Computed values

compound	symmetry	case	method	remark	axial ¹⁸³W hyperfine coupling b (A∥ = a + 2b) [MHz]
HZO (HfZrO4)	Pc, No. 7	Al–W complex (Al_{Zr}–W_{Hf}), polar orthorhombic phase, Hf and Zr in alternate (001) planes, charge 0, spin 1/2, about C1 symmetry, nucleus: W with 7 O at 1.91 to 2.25 Å, part of the defect and with the most spin	PBEsol on HSE06 geometries	transition-metal guests' couplings missed their lab check; the orbital term is left out, and may be large; the isotropic part lacks core polarization	-32.8
monoclinic HfO2	P21/c	W on Hf's site next to interstitial H, charge 0, spin 1/2, about C1 symmetry, nucleus: W with 1 H at 1.64 Å and 7 O at 2.01 to 2.23 Å, part of the defect and with the most spin	PBEsol on HSE06 geometries	transition-metal guests' couplings missed their lab check; the orbital term is left out, and may be large; the isotropic part lacks core polarization	-31.6
IGZO (InGaZnO4)	P2/m, No. 10	Ga-site W (W_{Ga}), Ga and Zn ordered in rows, charge +1, spin 1, about Cs symmetry, nucleus: W with 5 O at 1.88 to 2.14 Å, part of the defect and with the most spin	HSE06	transition-metal guests' couplings missed their lab check; the orbital term is left out, and may be large; the isotropic part lacks core polarization; in a test radical the isotropic part was over 25% off the all-electron value	16.1